First-principles data

When the Ba1 C2(101̄) surface [C2/c, #15] (top layer C, then Ba, from the bulk band edges) is calculated with HSE, the valence band maximum below the vacuum level is 5.31 eV. We ran HSE on the Ga7 In1 Sb8(110) surface [F4̄3m, #216] (top layer InGa₃Sb₄, then Ga₄Sb₄, from the bulk band edges) and found that its valence band maximum below the vacuum level is 4.76 eV. When the Al4 Gd4 O11(100) surface [Pm, #6] (top layer 2 O, then O, Gd₂Al₂, O, 2 O, 2 O and O, from the bulk band edges) is calculated with HSE, the valence band maximum below the vacuum level is 3.59 eV. When the (001) surface of La2Zn2SbAsO2 [P4mm] (ending in half a plane of Sb over 2 Zn, from the bulk band edges) is calculated with HSE, the valence band maximum below the vacuum level is 5.25 eV. We ran HSE on the (101) surface of chalcopyrite AgGaSe2 [I-42d] (ending in Ag over Se, from the bulk band edges) and found that its valence band maximum below the vacuum level is 5.77 eV. When the Hg2 Se4 Sn1(001) surface [I4̄, #82] (top layer half a layer of Hg, then 2 Se, from the bulk band edges) is calculated with HSE, the valence band maximum below the vacuum level is 5.89 eV. When the As2 Ba1 In2(101̄) surface [P2/m, #10] (top layer In, then In and In, from the bulk band edges) is calculated with r²SCAN+rVV10, the valence band maximum below the vacuum level is 4.43 eV. When the cubic double perovskite Ba₂YNbO₆(100) surface (top layer YNbO₄, then O, from the bulk band edges) is calculated with r²SCAN, the valence band maximum below the vacuum level is 5.47 eV. When the Ca3 Cr1 N3(110) surface [Cmcm, #63] (top layer Ca, then N and Ca, from the bulk band edges) is calculated with HSE, the valence band maximum below the vacuum level is 4.13 eV. We ran HSE on the In4 O12 Sn3(011̄) surface [P1, #1] (top layer O, then O and 3 O, from the bulk band edges) and found that its valence band maximum below the vacuum level is 7.98 eV. We ran HSE on the (010) surface of BaZnP2O7 [P-1] (ending in ZnO2 over O, from the bulk band edges) and found that its valence band maximum below the vacuum level is 8.10 eV. When the Cd1 Se4 Zn3(100) surface [P4̄m2, #115] (top layer CdZnSe₂, then Zn₂Se₂, from the bulk band edges) is calculated with r²SCAN+rVV10, the valence band maximum below the vacuum level is 5.89 eV. When the Cd7 Te8 Zn1(100) surface [F4̄3m, #216] (top layer half a layer of Cd, then 4 Te, from the bulk band edges) is calculated with HSE, the valence band maximum below the vacuum level is 5.48 eV. We ran r²SCAN on the F6 Ge1 Zn1(011̄2) surface [R3̄, #148] (top layer F, then 2 F, from the bulk band edges) and found that its valence band maximum below the vacuum level is 10.70 eV. We ran HSE on the Ba5 N6 Si2(021) surface [P2₁2₁2₁, #19] (top layer 2 Ba, then Ba, N, N and 2 Ba, from the bulk band edges) and found that its valence band maximum below the vacuum level is 2.34 eV. We ran r²SCAN on the α-LiNbWO₆(110) surface (top layer O, then 2 O, from the bulk band edges) and found that its valence band maximum below the vacuum level is 7.70 eV.